DFT results

PBEsol predicts that Hf3Sn (Pm-3n) (lattice fixed to that of Nb3Sn) has an incompressibility of 207 GPa. MACE-MPA-0 (machine-learned potential) predicts that MoNi3Co2 (P-6m2) has an incompressibility of 217 GPa. PET-MAD-S 1.6 (machine-learned potential) gives Cd6Zn2Se5Te3 (P3m1) an incompressibility of 45 GPa. r2SCAN predicts that Sc2TaMn (Imm2) has an incompressibility of 107 GPa. PET-MAD-S 1.6 (machine-learned potential) predicts that TaPt7 (Fm-3m) has an incompressibility of 237 GPa. r2SCAN gives Ta8Ru3Zn (P4/mmm) an incompressibility of 231 GPa. PBEsol predicts that Pd2Cd (C2/m) has an incompressibility of 155 GPa. r2SCAN predicts that In4B2As5Sb (P3m1) has an incompressibility of 63 GPa. PBEsol gives MnIrZn4 (C2/m) an incompressibility of 153 GPa. PET-OMat-S (machine-learned potential) predicts that CoRu6Cu5 (Immm) has an incompressibility of 202 GPa. MACE-MPA-0 (machine-learned potential) gives Sc3BiO (Pm-3m) (remark: doubtful: the cell is unstable against strain in DFT) an incompressibility of 95 GPa. r2SCAN predicts that CdAl2O4 (P-42m) (on the lattice of CdGa2O4) has an incompressibility of 87 GPa.